Computed values

| compound | case | functional | remark | ΔEel(separated reactants → reactant complex) [kJ mol⁻¹] | ΔE_elec of TS1 (Si–O formation, 2 H transfers) vs. separated reactants [kJ mol⁻¹] | electronic energy of the adduct intermediate relative to the separated reactants [kJ mol⁻¹] | ΔE(TS2, Si–O cleavage + H transfer) vs. separated reactants [kJ mol⁻¹] | relative electronic energy of the product complex (separated reactants set to zero) [kJ mol⁻¹] |
|---|---|---|---|---|---|---|---|---|
| aqueous cleavage of the Si-O bond of Si(OSiH3)2(CH3)-OSiH3 (a cluster model of a low-k organosilicate) by water (helped by NH4⁺) | 3 further explicit waters, etchant at 1 mol/L, associative path | ωB97M-V/SMD//B3LYP-D4 | this method missed its lab check | -32.0 | 43.0 | 34.2 | 34.1 | -27.9 |